Simulation summary

## Co3Pt3Cu [Cm, monoclinic], +2.25% [001]/[010] shear strain
hybrid DFT (HSE06) results
remark: doubtful: the run may have ended in a false, metastable or unconverged electronic or spin state
density of states within about 0.2 eV of the Fermi energy: 0.272 states/eV per atom
electron spin polarization in an energy window around E_F: -11.31 %
max. atomic spin moment m_s: 2.239 μB

## NiAuIn [Imma]
DFT (r2SCAN) results
density of states within about 0.2 eV of the Fermi energy: 0.441 states/eV per atom

## Ba3Ag3AuIn2 [Cm, monoclinic], biaxially strained by -0.5% in the (100) plane
DFT (PBEsol) results
density of states within about 0.2 eV of the Fermi energy: 0.667 states/eV per atom
E_strain: 0.350 meV/atom
average in-plane stress (σ_xx + σ_yy)/2 (tensile > 0): -0.334 GPa

## Ti2Ta2W2C3 [C2/m, monoclinic]
DFT (PBEsol) results
remark: doubtful
density of states within about 0.2 eV of the Fermi energy: 0.346 states/eV per atom

## ScIn2Se4 [R-3m, rhombohedral]
rev-vdW-DF2 results
density of states within about 0.2 eV of the Fermi energy: 0.526 states/eV per atom

## NbMo2Se4Te2 [P-6m2, hexagonal]
r2SCAN+D3(BJ) results
remark: doubtful
density of states within about 0.2 eV of the Fermi energy: 0.252 states/eV per atom

## Ca2Cd3Cu2 [C2/m], +0.8% biaxial strain in the (001) plane
BLYP results
density of states within about 0.2 eV of the Fermi energy: 0.466 states/eV per atom

## Mo4N3 [I4/mmm, tetragonal], in the unit cell of Ti4N3
DFT (PBEsol) results
density of states within about 0.2 eV of the Fermi energy: 0.835 states/eV per atom

## Hg2Mn2STe3 [Pmmm, orthorhombic]
DFT (r2SCAN) results
density of states within about 0.2 eV of the Fermi energy: 0.287 states/eV per atom
electron spin polarization in an energy window around E_F: 32.89 %
max. atomic spin moment m_s: 4.510 μB

## RaSr2PdO5 [Immm, orthorhombic], +1.6% [010] uniaxial strain, lateral dimensions fixed
DFT (PBEsol) results
density of states within about 0.2 eV of the Fermi energy: 0.422 states/eV per atom
E_strain: 2.038 meV/atom
uniaxial stress (+ tensile, − compressive): 2.919 GPa

## LuBiO2 [R-3m], +1.5% uniaxial strain along [0001], other dimensions held
DFT (r2SCAN) results
density of states within about 0.2 eV of the Fermi energy: 0.115 states/eV per atom
E_strain: 2.946 meV/atom
uniaxial stress (+ tensile, − compressive): 3.994 GPa

## MgZrPd2 [Fm-3m]
WC results
density of states within about 0.2 eV of the Fermi energy: 0.648 states/eV per atom
avg. Fermi velocity v_F: 5.117 10⁵ m/s